Computed values

The (0001) surface of Co2Ga3 (space group P-3m1) was studied in r2SCAN, where its γ_surf equals 1.61 J m⁻².
A (120)-oriented surface of orthorhombic NiPdSi₂ (space group #26) (ISPIN = 1) was studied in r2SCAN, where its γ_surf equals 1.53 J m⁻².
A (11-1)-oriented surface of monoclinic Ag₂₄Sb₇NS₃₂ (space group #8) was studied in r2SCAN, where its γ_surf equals 0.23 J m⁻².
Within r2SCAN, a (110)-oriented surface of orthorhombic MgVO₃ (space group #63) is found to have a γ_surf of 1.00 J m⁻².
A (211)-oriented surface of tetragonal Cr₃B₂ (space group #127) was studied in r2SCAN, where its γ_surf equals 2.98 J m⁻².
The (01-1) surface of Mg8Hg3OsS12 (space group P1) was studied in r2SCAN (remark: may be polar), where its γ_surf equals 0.52 J m⁻².
The (105) surface of YZr4N5 (space group Immm) was studied in r2SCAN, where its γ_surf equals 1.48 J m⁻².
A (110)-oriented surface of tetragonal LiGaSnSe₄ (space group #82) was studied in r2SCAN+rVV10 (remark: perhaps lowered by a distortion), where its γ_surf equals 0.60 J m⁻².
A (1-11)-oriented surface of triclinic Y₁₆Al₁₅CrO₄₈ (space group #2) was studied in r2SCAN, where its γ_surf equals 1.68 J m⁻².
Within r2SCAN, a (001)-oriented surface of tetragonal TiTaMo (space group #107) is found to have a γ_surf of 2.00 J m⁻².
Within r2SCAN+rVV10, a (10-10)-oriented surface of hexagonal Laves phase YOs₂ is found to have a γ_surf of 2.54 J m⁻².
A (20-3)-oriented surface of monoclinic ScRh₁₆Pt₇ (space group #8) was studied in r2SCAN, where its γ_surf equals 2.42 J m⁻².
The (110) surface of Ga2AsSe (space group P4/mmm) was studied in r2SCAN, where its γ_surf equals 0.29 J m⁻².
The (110) surface of RhCd12As23 (space group P1) was studied in r2SCAN+rVV10 (remark: may be polar), where its γ_surf equals 0.69 J m⁻².
The (0001) surface of Pt9Ag17Si (space group R3m) was studied in r2SCAN, where its γ_surf equals 1.00 J m⁻².
Within r2SCAN, a (331)-oriented surface of cubic MgHfCu₄ (space group #216) is found to have a γ_surf of 1.84 J m⁻².
A (107)-oriented surface of tetragonal Nb₅V₂ (space group #139) was studied in r2SCAN, where its γ_surf equals 2.18 J m⁻².
Within r2SCAN, a (110)-oriented surface of cubic Ca₆Sn₂NF (space group #225) is found to have a γ_surf of 0.91 J m⁻².
Within r2SCAN, a (111)-oriented surface of triclinic Pt₇Ge(SO₄)₈ (space group #2) (remark: may be polar) is found to have a γ_surf of 0.44 J m⁻².
Within r2SCAN, a (112)-oriented surface of orthorhombic ScRuSi (space group #62) is found to have a γ_surf of 1.82 J m⁻².
A (010)-oriented surface of monoclinic Ag₂PbHgSe₂S₂ (space group #5) was studied in r2SCAN+rVV10, where its γ_surf equals 0.38 J m⁻².
Within r2SCAN+U, a (100)-oriented surface of tetragonal Bi₂NiO₆ (space group #136) is found to have a γ_surf of 1.13 J m⁻².
A (100)-oriented surface of cubic GdCu₄In (space group #216) was studied in r2SCAN, where its γ_surf equals 1.52 J m⁻².
Within r2SCAN, a (010)-oriented surface of monoclinic Zn₃O(SO₄)₂ (space group #11) is found to have a γ_surf of 0.58 J m⁻².
A (221)-oriented surface of L12 GdAl₃ was studied in r2SCAN, where its γ_surf equals 1.14 J m⁻².
A (110)-oriented surface of cubic K₃SbS₄ (space group #217) was studied in r2SCAN (remark: may be polar), where its γ_surf equals 0.65 J m⁻².
Within r2SCAN+rVV10, the (20-3) surface of Y5S7 (space group C2/m) is found to have a γ_surf of 0.93 J m⁻².
The (100) surface of Ni3CdN (space group Pm-3m) (no spin) was studied in LDA, where its γ_surf equals 1.68 J m⁻².
A (102)-oriented surface of triclinic CeHf₃O₈ (space group #2) was studied in r2SCAN, where its γ_surf equals 1.26 J m⁻².
Within r2SCAN, a (100)-oriented surface of monoclinic ordered Mg₀.₅Cd₀.₅Br₂ (space group #12) is found to have a γ_surf of 0.02 J m⁻².
A (130)-oriented surface of orthorhombic Sc₄SiS₂ (space group #63) was studied in r2SCAN, where its γ_surf equals 0.95 J m⁻².
A (301)-oriented surface of tetragonal Mo₅Cr₄ (space group #139) (ISPIN = 1) was studied in LDA, where its γ_surf equals 3.18 J m⁻².